| crystal | symmetry | case | functional | remark | result |
|---|---|---|---|---|---|
| an extra Sb atom in organosilicate glass (SiCOH) with one methyl group to each Si | - | charge -1, mean over cells' lowest sites | r²SCAN | the glass is a bond-switching model | Bader charge of Sb -0.15 e; net spin moment 0 μB |
| an extra Sb atom in organosilicate glass (SiCOH) with CH2 as a quarter of its bridges | - | charge 0, mean over cells | r²SCAN | the glass is a bond-switching model | Bader charge of Sb (at the start of migration) 0.73 e; net spin moment (at the start of migration) 1 μB; distance from Sb to its nearest atom (at the start of migration) 1.72 Å; strain energy of the glass (at the start of migration) 4.65 eV |
| GaAs (gallium(III) arsenide) | F-43m, #216 | Sb_Ga at the (111) intrinsic stacking fault, net charge 0 e | r2SCAN (VASP) | - | Bader charge of Sb (on the site nearest the fault plane) 0.6 e; shortest Sb-As distance (on the site nearest the fault plane) 2.751 Å; displacement of Sb off its site (on the site nearest the fault plane) 0.05 Å; Bader charge of Sb (far from the fault) 0.6 e; shortest Sb-As distance (far from the fault) 2.737 Å; displacement of Sb off its site (far from the fault) 0.04 Å |
| single interstitial Sb atom in a-Si2N2O | - | charge state +3, ground-state site in each structural model, averaged over models | r²SCAN | a learned potential made the glass; the guest binds to a flaw of the glass in some cells | Bader charge of Sb 1.87 e; net spin moment 0 μB |
| InP (indium(III) phosphide) | F-43m, #216 | substitutional Sb solute on the In site at a coherent (111) twin boundary, rotation twin, q = 0 | r2SCAN (VASP) | - | Bader charge of Sb (on the site nearest the fault plane) 0.8 e; shortest Sb-P distance (on the site nearest the fault plane) 2.695 Å; displacement of Sb off its site (on the site nearest the fault plane) 0.01 Å; Bader charge of Sb (far from the fault) 0.8 e; shortest Sb-P distance (far from the fault) 2.698 Å; displacement of Sb off its site (far from the fault) 0.01 Å |
| InAs | F-43m | Sb on As's site at the coherent twin boundary on (111), a rotation twin, charge 0 | r²SCAN | - | Bader charge of Sb (on the site nearest the fault plane) -0.57 e; distance from Sb to its nearest atom (on the site nearest the fault plane) 2.781 Å; Bader charge of Sb (far from the fault) -0.57 e; distance from Sb to its nearest atom (far from the fault) 2.782 Å; relaxation volume (far from the fault) 12.5 Å³ |
| single Sb atom on S-deficient freestanding monolayer 1T-ZrS2, one S atom removed from the top surface | - | adsorption minimum, atom coming from beneath the sheet | r2SCAN+rVV10 | - | Bader charge of Sb 0.63 e; shortest Sb-S distance 2.48 Å; shortest Sb-Zr distance 2.98 Å |
| single Sb atom on S-deficient freestanding monolayer 1T-HfS2, one S atom removed from the top surface | - | adsorption minimum, atom coming from beneath the sheet | r2SCAN+rVV10 | - | Bader charge of Sb 0.30 e; shortest Sb-S distance 2.44 Å; shortest Sb-Hf distance 3.03 Å |
| Ru (ruthenium metal) | P63/mmc, #194 | substitutional Sb solute on the Ru site at a coherent (10-11) twin boundary | r²SCAN | - | Bader charge of Sb (on the tighter site in the fault plane) 0.41 e; distance from Sb to its nearest atom (on the tighter site in the fault plane) 2.608 Å; Bader charge of Sb (far from the fault) 0.42 e; distance from Sb to its nearest atom (far from the fault) 2.71 Å; relaxation volume (far from the fault) 6.0 Å³ |
| interstitial Sb in a-SiN:H with 20 at.% H | - | charge state -1, ground-state site in each structural model, averaged over models | r²SCAN | the glass is a bond-switching model; the guest binds to a flaw of the glass in some cells | Bader charge of Sb -0.17 e; net spin moment 0 μB |
| one Sb atom on free-standing monolayer 1H-WSe2 with a vacancy of one W and all its six Se neighbours | - | where it lands | r2SCAN+rVV10 | - | Bader charge of Sb -0.37 e; Hirshfeld moment of Sb 0.02 μB; net spin moment 1 μB; shortest Sb-W distance 2.97 Å |
| an extra Sb atom in amorphous SiO2 | - | charge +2, mean over cells' lowest sites | r²SCAN | a learned potential made the glass | Bader charge of Sb 1.48 e; net spin moment 1 μB |
| SiC (silicon carbide) | P63mc, #186 | Sb substituting for Si at the (0001) stacking fault, (4,1) in Zhdanov notation,, 4H stacking, Zhdanov indices ordered towards the Si face, total charge +1 e | r2SCAN (VASP) | - | Bader charge of Sb (on the site nearest the fault plane) 1.7 e; shortest Sb-C distance (on the site nearest the fault plane) 2.060 Å; displacement of Sb off its site (on the site nearest the fault plane) 0.00 Å; Bader charge of Sb (far from the fault) 1.7 e; shortest Sb-C distance (far from the fault) 2.061 Å; displacement of Sb off its site (far from the fault) 0.00 Å |
| single Sb atom on freestanding 1H-NbS2 monolayer with one S vacancy in the top S layer | - | adsorption minimum, atom coming from beneath the sheet | rev-vdW-DF2 | - | Bader charge of Sb 0.16 e; Hirshfeld moment of Sb 0.00 μB; net spin moment 0 μB; shortest Sb-Nb distance 2.98 Å |
| an extra Sb atom in amorphous InGaZnO4 | - | charge +5, mean over cells | r²SCAN | a learned potential made the glass; a saddle is unconfirmed | Bader charge of Sb (at the transition state of migration) 2.85 e; net spin moment (at the transition state of migration) 0 μB; distance from Sb to its nearest atom (at the transition state of migration) 1.89 Å; strain energy of the glass (at the transition state of migration) 12.70 eV |
| Cu (copper) | Fm-3m, #225 | Sb_Cu at the (111) intrinsic stacking fault | r²SCAN | - | Bader charge of Sb (on the site nearest the fault plane) 0.08 e; distance from Sb to its nearest atom (on the site nearest the fault plane) 2.607 Å; Bader charge of Sb (far from the fault) 0.08 e; distance from Sb to its nearest atom (far from the fault) 2.606 Å; relaxation volume (far from the fault) 11.6 Å³ |
| lone Sb atom on a substrate-free pristine 1H-MoS2 single layer | - | relaxed adsorption geometry | r2SCAN+rVV10 | - | Bader charge of Sb 0.29 e; Hirshfeld moment of Sb 0.86 μB; net spin moment 1 μB; shortest Sb-S distance 2.39 Å |
| Sb adatom on freestanding 1T-PtSe2 (monolayer) with an isolated Pt vacancy | - | adsorption minimum, atom coming from beneath the sheet | r2SCAN+rVV10 | - | Bader charge of Sb 0.66 e; Hirshfeld moment of Sb 0.09 μB; net spin moment 1 μB; shortest Sb-Pt distance 2.62 Å; shortest Sb-Se distance 2.71 Å |
| single Sb atom on unsupported graphene with a six-carbon pore, one hexagon in size, whose 6 pore-edge atoms are substituted by O | - | relaxed adsorption geometry | r2SCAN+rVV10 | - | Bader charge of Sb 0.04 e; Hirshfeld moment of Sb 2.84 μB; net spin moment 3 μB; shortest Sb-O distance 3.78 Å |
| GaP (gallium(III) phosphide) | F-43m, #216 | Sb substituting for P at the (110) antiphase boundary, laterally displaced from the ideal structure, net charge 0 e (e > 0) | r2SCAN (VASP) | - | Bader charge of Sb (on the site nearest the fault plane) -0.1 e; shortest Sb-P distance (on the site nearest the fault plane) 2.483 Å; displacement of Sb off its site (on the site nearest the fault plane) 0.06 Å; Bader charge of Sb (far from the fault) -0.4 e; shortest Sb-Ga distance (far from the fault) 2.553 Å; displacement of Sb off its site (far from the fault) 0.00 Å |
| AlN (aluminum nitride) | P63mc, #186 | antimony replacing aluminum at the prismatic stacking fault on the (11-20) plane, displacement vector 1/2[1-101], charge state 0 | r²SCAN | - | Bader charge of Sb (on the site nearest the fault plane) 1.49 e; distance from Sb to its nearest atom (on the site nearest the fault plane) 2.109 Å; Bader charge of Sb (far from the fault) 1.49 e; distance from Sb to its nearest atom (far from the fault) 2.082 Å; relaxation volume (far from the fault) 12.2 Å³ |
| β-silicon nitride | - | Sb_N center, charge 0, on the N site with 3 Si at 1.73 to 1.74 Å, atom: Sb with 4 Si at 2.34 to 2.91 Å and 4 N at 2.83 to 2.88 Å, part of the defect | r²SCAN | leaves out electrons in basins with no nucleus | Bader charge of Sb (ground state) -0.43 e |
| GaN (gallium(III) nitride) | P63mc, #186 | Sb solute atom at an Ga lattice site near the I2 SF on (0001), net charge 0 e | r²SCAN | - | Bader charge of Sb (on the site nearest the fault plane) 1.54 e; distance from Sb to its nearest atom (on the site nearest the fault plane) 2.101 Å; Bader charge of Sb (far from the fault) 1.59 e; distance from Sb to its nearest atom (far from the fault) 2.131 Å; relaxation volume (far from the fault) 11.7 Å³ |